When a regular Ge-Ge bond near the Ge(001)/GeO2 interface (nitrided GeO2) (1.1 Å into the Ge from interface 2, total charge 0, reaction: among the atoms of Ge-Ge + NH3, a step that breaks Ge-N, Ge-Ge and N-H and forms Ge-H, Ge-H, Ge-O and Ge-N) is calculated with HISS (remark: one path at one site in one model; an end point may not be fully relaxed; not checked against measurements), the final-state energy on the reaction path, measured from the unreacted neutral site and isolated NH3 is 1.71 eV.